First-principles data

ZrNbWPd [Immm, no. 71], +1% uniaxial strain parallel to [010]
functional: HSEsol
theoretical bandgap energy: 0.00 eV

MgCd₂Hg₂Te₅ [R3m, no. 160], biaxial ε∥ = +2%, (0001) plane
functional: HSE06
theoretical minimum direct band gap: 0.679 eV